[HSE06] Be7HgSi8As4P12 in P1, carriers: electrons: HSE06 conduction-band effective mass in the light-mass direction = 0.33 m₀, HSE06 electron effective mass along the heaviest direction = 0.77 m₀, assured HSE06 electron DOS effective mass = 0.55 m₀, electron Fermi-surface complexity factor calculated with the HSE06 hybrid functional = 1.4, assured electron complexity factor (HSE06) = 1.4, HSE06 minimum direct CB1–CB2 splitting near the CBM = 0.02 eV